DFT results

cubic Zn4NbTi (space group F-43m), silver replacing zinc (AgZn), 1 in every 16 substituted by DFT (r2SCAN) → lattice parameter along the a axis 7.094 Å, average distance from the impurity site to the 6 nearest atoms 2.545 Å, ΔV/V (per-atom volumes) 1.358 %
monoclinic Al5Mo (space group C2/c), cobalt replacing aluminum (CoAl) (next to 9 Al and 3 Mo), 1 in every 30 substituted by DFT (r2SCAN) → lattice parameter along the a axis 8.485 Å, unit-cell parameter b 4.909 Å, c-axis lattice parameter 9.117 Å, average distance from the impurity site to the 12 nearest atoms 2.731 Å, ΔV/V (per-atom volumes) -0.725 %
WC-type NbN, nickel replacing niobium (NiNb), 1 in every 18 substituted by DFT (r2SCAN) → lattice parameter along the a axis 2.950 Å, c-axis lattice parameter 2.860 Å, average distance from the impurity site to the 6 nearest atoms 2.321 Å, ΔV/V (per-atom volumes) -0.756 %
monoclinic LaB3O6 (space group C2/c), arsenic replacing oxygen (AsO) (site 1 of 3), 1 in every 36 substituted by hybrid DFT (HSE06) → lattice parameter along the a axis 10.33 Å, unit-cell parameter b 8.190 Å, c-axis lattice parameter 6.845 Å, average distance from the impurity site to the 2 nearest atoms 2.030 Å, ΔV/V (per-atom volumes) 5.138 %
trigonal SnPb2STe2 (space group P3m1), antimony replacing lead (SbPb) (next to 6 Te), 1 in every 8 substituted by DFT (r2SCAN) → lattice parameter along the a axis 4.463 Å, c-axis lattice parameter 10.85 Å, average distance from the impurity site to the 6 nearest atoms 3.189 Å, ΔV/V (per-atom volumes) 0.274 %
Gd2ZnO4 (space group C2/m) by DFT (PBEsol) → lattice parameter along the a axis 13.41 Å, unit-cell parameter b 3.584 Å, c-axis lattice parameter 9.763 Å
WSi7GeC7 (space group Cm), close pair by DFT (r2SCAN) → lattice parameter along the a axis 11.25 Å, unit-cell parameter b 6.422 Å, c-axis lattice parameter 11.84 Å, minimum distance between the two germanium atoms 3.454 Å
TiZr2S6, free-standing 2D crystal by DFT (r2SCAN) → lattice parameter along the a axis 3.613 Å, unit-cell parameter b 18.74 Å, distance between the outermost atomic planes 2.939 Å